detailed balance with unit sticking on r2SCAN+rVV10//rev-vdW-DF2 predicts that SiHCl3 on Si-terminated CoSi2(111) (remark: the same calculation in rev-vdW-DF2 missed its lab check on binding energies) has a log10 of the desorption rate constant in s⁻¹ (200 °C) of 12.2, a log10 of the desorption rate constant in s⁻¹ (300 °C) of 12.7 and a log10 of the desorption rate constant in s⁻¹ (400 °C) of 13.1.
B2GP-PLYP-D3(BJ)//ωB97X-D3(BJ) gives the electron-induced ion-pair dissociation of gaseous (SiH3)2O into the SiH3⁻ anion and a rearranged SiH3O⁺ cation (remark: not checked against measurements) a thermochemical threshold energy at 0 K of 10.39 eV.
DFT (r2SCAN) predicts that B at the Ir/TiN coincidence phase boundary with (111) planes facing each other and N-terminated TiN (solute substitution for Ir at a distance of 0.5 Å from the interface plane, one solute per 1.02 nm², 16:13 surface-cell coincidence, 13.9° rotation, strain on TiN 0.8% and 0.8%) (remark: not checked against measurements; an idealized interface, with no sites tried inside the TiN; the solute relaxes over 1 Å off that site) has a segregation energy from an interstitial site in bulk Ir (negative if bound) of -1.47 eV.
DFT (r2SCAN) predicts that fluorine substituting for oxygen in amorphous Ga2O3 (site-averaged value) (remark: a learned potential made the glass; not checked against measurements) has a reaction energy of filling the O vacancy (negative if favourable) (from ½F2, charge 0 when empty and +1 when filled, Fermi level at the conduction band minimum) of -4.09 eV and a reaction energy of filling the O vacancy (negative if favourable) (from ½F2, charge +2 when empty and +1 when filled, Fermi level at the conduction band minimum) of -5.22 eV.